We ran r²SCAN on BaRu2BP (I4mm) and found that its C_abs/V of a small sphere in water (400–700 nm) is 15 μm²/μm³ and its C_abs/V of a small sphere in water (700–1350 nm) is 6.3 μm²/μm³.